Simulation summary

Q: What does PBEsol+SOC give for Ir$_{5}$Co intermetallic (#189) (remark: not the ground state)?
A: The mean density of states in a window of roughly ±0.2 eV centred on E$_{F}$ is 1.285 states/eV per atom, the largest local spin magnetic moment μ$_{spin}$ is 1.027 μ_B and the magnitude of the largest atomic orbital magnetic moment is 0.016 μ_B.

Q: What does HSE12s give for orthorhombic FeLuO$_{3}$ (100) (#62) (film 8.3 angstroms in thickness)?
A: The magnetization M is 1.00 Bohr magnetons per atom.

Q: What does PBEsol+D3(BJ) give for Cd on the Al site (site 1 of 2) in gallium aluminum arsenide (GaAl$_{3}$As$_{4}$) (#121) (1-in-12 replacement) (remark: doubtful: it includes the strain energy of another functional's geometry)?
A: The energy of substitution is 1.59 eV.

Q: What does rigid-ion Morse (force field) give for SnSi$_{3}$O$_{8}$ (#71)?
A: The largest normal-mode wavenumber at the simulation cell's Brillouin-zone center is 1051 cm-1.